formula & symmetry & case & method & result \\
\hline
A15 Cr$_{3}$Ge & - & Sn substitutional on Ge (SnGe), substituted fraction x = 1/8 & vdW-DF2 & density of states within about 0.4 eV of the Fermi level 0.798 states/eV per atom \\
tetragonal Be$_{4}$B & P4/nmm & (100) surface, t$_{film}$ = 8.3 Å & r2SCAN meta-GGA & surface energy 2.13 J/m² \\